{"compound": "fluorinated α-Al2O3(0001), with 15.3 F per nm²", "system": "top Al atom (originally bonded to 3 O and 3 F), 1.37 nm² cell", "method": "r2SCAN+rVV10", "Al Bader charge [e]": 2.62, "shortest surface bond of the Al atom [Å]": 1.76}
{"compound": "(01-12) surface of α-AlF3 at its pentacoordinate site", "system": "top Al atom (originally bonded to 5 F) carrying 1 CH3CN, 1.92 nm² cell", "method": "r2SCAN+rVV10", "Al Bader charge [e]": 2.65, "total Bader charge on the ligands [e]": 0.06, "outward atomic displacement of Al [Å]": 0.19, "shortest surface bond of the Al atom [Å]": 1.78, "number of bonds anchoring the aluminum atom to the surface that remain": 5}
{"compound": "amorphous AlOF", "system": "top Al atom (originally bonded to 4 F and 2 O) carrying 2 hfac (the surface has 2 F fewer), in a rebuilt form of the surface, 1.39 nm² cell", "method": "r2SCAN+rVV10", "remark": "a state may be metastable; one site of one small amorphous model", "Al Bader charge [e]": 2.62, "total Bader charge on the ligands [e]": -1.78, "outward atomic displacement of Al [Å]": -0.14, "shortest surface bond of the Al atom [Å]": 1.78, "number of bonds anchoring the aluminum atom to the surface that remain": 4}